Calculated properties

Q: What does scalar-relativistic r2SCAN give for the antimony–xenon neutral-atom pair in isolation (lowest electronic state found, the interaction energy over the bare nuclei's repulsion) (remark: not checked against measurements)?
A: The screening function (1.4 Å apart) is 0.00255, the screening function (1.5 Å apart) is 0.00195, the screening function (1.6 Å apart) is 0.00148, the screening function (1.8 Å apart) is 0.000843, the screening function (2 Å apart) is 0.000475 and the screening function (2.2 Å apart) is 0.000273.

Q: What does rev-vdW-DF2 give for an adlayer of Cp on Ni/Si-terminated NiSi(010) (axes b < a < c) (1.73 nm² cell) (remark: not checked against measurements)?
A: The mean formation energy per adsorbate (4.0 per nm², against CH4(g) and H2(g)) is 5.19 eV.

Q: What does PBE0-D3(BJ) on r2SCAN+rVV10 geometries give for the reaction Si-C + HCl → Si-Cl + H-C of one molecule with one Si-C bond in amorphous SiCN:H dielectric whose H atomic fraction is 39% (represented by Si36N22C28H54) (at one 1.85 Å bond picked as typical, with the attacked Si bonded to 1 H, 1 N and 2 C, and the leaving C to 1 H and 3 Si at angles of 106°, 110° and 116° to the bond) (remark: the glass is a bond-switching model)?
A: The calculated gap of the cell at Γ (before the molecule comes) is 5.67 eV, the calculated gap of the cell at Γ (with the molecule beside it, before it reacts) is 5.64 eV and the calculated gap of the cell at Γ (in the product) is 5.69 eV.

Q: What does r2SCAN give for an O atom (bonded to 4 In; 3.79 Å from the defect) at an O vacancy holding one H (charge +1; as H on metal; the missing O was bonded to 4 In; nearest metals In at 1.8 Å, In at 2.6 Å, In at 2.6 Å, In at 3.6 Å and In at 3.6 Å) in amorphous In2O3 (remark: not checked against measurements; a learned potential made the glass; includes a lasting rearrangement of the glass; without the cell's charged background, about 0.2 eV higher per unit of positive charge; with the core hole its sign may differ)?
A: The initial-state O 1s binding-energy shift (relative to its element's mean in the defect-free film) is 0.05 eV and the initial-state O 1s binding-energy shift (relative to the same atom without the defect) is -0.02 eV.

Q: What does LDA give for monoclinic (P21/c) Hf0.5Zr0.5O2 with Ce on 6.25% of the cation sites (clamped to the polar phase's (001) plane at +3% biaxial strain, in its own lowest orientation, one quasi-random Hf15Zr15Ce2O64 cell) (remark: not checked against measurements)?
A: The shortest edge of the pseudocubic cell is 5.074 Å, the middle edge of the pseudocubic cell is 5.175 Å and the longest edge of the pseudocubic cell is 5.371 Å.

Q: What does RPBE//rev-vdW-DF2 give for SiN(ads) → N(ads) + Si(ads) on γ-TiAl(110) (Al-terminated)?
A: The activation barrier from the adsorbed reactant is 0.33 eV.

Q: What does HISS give for an N vacancy with added 2 H near the interface of Si3N4 on Si(001) (0.1 Å into the Si from interface 1) (remark: one site in one model; shallow levels aren't counted)?
A: The stable charge with the Fermi level at the VBM of Si is 1 e and the stable charge with the Fermi level at the CBM of Si is 0.00 e.

Task: estimate the transition-state theory with Eckart tunneling on CCSD(T)//ωB97X-D3(BJ) result for the abstraction Al(CH3)2Cl(g) + Cl(g) → Al(CH2)(CH3)Cl(g) + HCl(g) (remark: this method's rates of abstraction were about tenfold off measurements; in ωB97M-V at 300 °C it's limited by collisions, so only an upper bound; overstated, as the saddle lies below the reactants; the pair may be trapped as a complex).
Answer: log10 of the rate constant in cm³ molecule⁻¹ s⁻¹ (100 °C, high-pressure limit) -9.5, log10 of the rate constant in cm³ molecule⁻¹ s⁻¹ (200 °C, high-pressure limit) -9.6, log10 of the rate constant in cm³ molecule⁻¹ s⁻¹ (300 °C, high-pressure limit) -9.8 and log10 of the rate constant in cm³ molecule⁻¹ s⁻¹ (400 °C, high-pressure limit) -10.0